Formula	Symmetry	Case	Functional	Remark	Calculated E_gap [eV]	expt.
CV2	P-3m1	+1.2% uniaxial strain along [0001]	PBEsol	-	0.00	unstrained VC0.5 (alloy, orthorhombic, Pbcn): band gap = 0 eV (a metal, no gap)
Ga5AlN2P4	P3m1	-	SCAN0	doubtful: the k-mesh, or the interpolation on it, may be too coarse	0.69	-
ZrSc2Pt3Hg3	Amm2	-	vdW-DF3-opt1	-	0.00	-
CoAl2SeO8	Cmmm	cell parameters taken from CoAl2TeO8	PBEsol	-	0.00	-
KMg4Bi3	R-3m	-	WC	-	0.00	-
YSc2Pb4	Immm	-	rev-vdW-DF2	-	0.00	-
Y2Mn3FeSi4	P-4m2	+1.5% shear strain between [001] and [110]	r²SCAN	-	0.00	-
Na4BaAs2	R-3m	+3% biaxial strain in the (10-10) plane, other dimensions held	HSE12	-	1.19	-
ZnHfO3	Amm2	-	evGW@r²SCAN	-	5.08	-
Hf2Rh6C	Fm-3m	-	HSE06	-	0.00	-
chalcopyrite zinc silicon diphosphide	-	+1.6% biaxial (001) strain at constant perpendicular cell length	r²SCAN50	-	4.05	unstrained ZnSiP2 (I-42d): band gap = 2.13 eV (77 K, pseudodirect or indirect, weak, E perpendicular to c, possibly defect-related, absorption)
Nb3WS6	R3	-	HSE06	-	0.00	-